crystal	space group	system	method	remark	result	expt.
M-type lutetium tantalate	C2/c	-	r2SCAN	-	lattice thermal conductivity along the most conductive direction at room temperature (BTE, r2SCAN) 6.81 W/m·K	-
Ti2CAs	P6_3/mmc	-	r2SCAN	-	lowest principal value of ρe-ph at room temperature from the r2SCAN functional 30.49 μΩ cm; ratio of the largest to the smallest principal resistivity calculated with r2SCAN 1.56; phonon-limited resistivity at 77 K from the Ziman formula (r2SCAN) 3.46 μΩ cm; temperature coefficient of resistivity (TCR) due to electron-phonon scattering at room temperature, calculated with r2SCAN 0.424 % per K; r2SCAN Drude scattering time τ at room temperature 7.2 fs; unscreened plasma frequency ωp from the r²SCAN functional 4.13 eV	-
Co2GeAs (1 0 0)	P2_1/c	no spin	PBEsol	-	E_surf 1.9 J m⁻²	-
Pd8In2As	P4/mmm	(112) surface	r2SCAN	-	E_surf 1.4 J m⁻²	-
TlZn3GaO6	R3m	-	r2SCAN	-	bulk modulus B0 158 GPa	-
Ge2Se3	P2_1/c	-	optB86b-vdW	-	formation energy -0.2 eV atom⁻¹	-
HfRe (2 1 0)	Pm-3m	-	r2SCAN	-	E_surf 2.9 J m⁻²	-
Ti2ZnN	Cmcm	-	linear response in r2SCAN	-	electron-phonon mass enhancement parameter λ 0.447	-
BaCu2SiS4	I-42m	-	r2SCAN+rVV10	-	volume 20 Å³/atom	-
MnFeGa	P4/mmm	-	r2SCAN	-	formation energy 0.0 eV atom⁻¹	-
Sr2IrO5 (0 0 1)	Pnma	-	r2SCAN	-	E_surf 0.7 J m⁻²	-
Cu2BeGeSe4 (1 1 0)	I-4	-	r2SCAN	-	E_surf 0.5 J m⁻²	-
calcium cyanamide (CaCN2)	R-3m	-	r2SCANh	-	calculated lowest direct bandgap 5.50 eV; density 2.30 g cm⁻³; energy above the convex hull of competing phases -460 meV/atom	density = 2.29 g/cm³ (trigonal, 293 K)
KFeO2	I-42d	(213) surface	r2SCAN	may be polar	E_surf 1.0 J m⁻²	-
Na5Fe3Sb2O10	P1	-	r2SCAN+U, with HSE06's ε∞	-	maximum zone-center phonon frequency with LO-TO splitting 653 cm^-1; static birefringence Δn(0) 1.71	-
NiAs2O4	P4_2/mbc	-	r2SCAN+U	-	calculated lowest direct bandgap 3.33 eV	-
HoNiC2	Amm2	-	r2SCAN	-	elastic shear modulus 108 GPa; Young's modulus of elasticity 269 GPa	-
BiMnVO5	P-1	-	r2SCAN+U	-	volume 14 Å³/atom	-
LaBiV2O8	I-4m2	-	HSE06	-	volume 15 Å³/atom	-
Hf6CN2 (2-1-12)	P-31m	-	r2SCAN	-	work function 3.2 eV	-
BiInSe3	R3m	-	HSE06, with r2SCAN's spin-orbit correction	-	calculated bandgap of the photodiode absorber 0.70 eV	-
ruthenium monophosphide (RuP)	Pnma	-	r2SCAN	-	current spin polarization P (majority minus minority) 0.00 %; smallest principal plasma frequency 1.58 eV; maximum plasma frequency over all directions 2.39 eV; ρλ product 47.3 10⁻¹⁶ Ω m²; resistivity × electron MFP, best axis 38.3 10⁻¹⁶ Ω m²; ρλ figure of merit along the least favorable axis 54.8 10⁻¹⁶ Ω m²	-
Nd3InC	Pm-3m	-	r2SCAN, harmonic	-	lowest zone-centre optical mode frequency calculated with r2SCAN (negative if imaginary) -135 cm^-1; r2SCAN frequency of the highest-lying Γ phonon before the LO-TO correction 145 cm^-1; lowest phonon frequency at cell-doubling wave vectors from r2SCAN (negative values denote imaginary modes) 16 cm^-1; r2SCAN imaginary soft-mode frequency (most negative value, 0 if none) -135 cm^-1; max. phonon freq. (r2SCAN) 451 cm^-1	-
Mg7Zn2	C2/m	no spin	r2SCAN	-	density 2.73 g cm⁻³; cohesive energy (E_coh) 1.67 eV atom⁻¹; electronic DOS g(EF) 0.342 per eV per atom	-
Ni(BF4)F	C2/c	-	r2SCAN+U	-	volume 12 Å³/atom	-
LiPd3In4	Im-3m	-	r2SCAN with the coupling to phonons	-	γ (r2SCAN) 7.86 mJ/(mol K²)	-
Ni2GaSbO6	R3	-	r2SCAN+U	-	formation energy -1.6 eV atom⁻¹	-
ScZr3O	Pm-3m	-	r2SCAN with the coupling to phonons	-	electronic heat capacity coefficient calculated with r2SCAN, after any correction for spin-orbit interaction 21.95 mJ/(mol K²)	-
Rh5InAl4	P4/mmm	-	r2SCAN	-	formation energy -1.0 eV atom⁻¹	-
CdInPS	R3m	-	HSE06+D3	-	calculated lowest direct bandgap 1.68 eV; density 4.89 g cm⁻³; energy above the convex hull of competing phases 14 meV/atom	-
Gd4Al4O11	Pm	-	r2SCAN+rVV10	-	calculated bandgap energy 1.3 eV	-
stannite Cu2HgGeTe4	I-42m	-	Boltzmann equation in r2SCAN	without scattering by electrons	ratio of the largest to the smallest principal lattice thermal conductivity at room temperature calculated with r2SCAN 1.25; lattice thermal conductivity along the least conductive direction at room temperature (r2SCAN) 2.27 W/m·K; average lattice thermal conductivity at room temperature from the Boltzmann transport equation with r2SCAN 2.66 W/m·K	-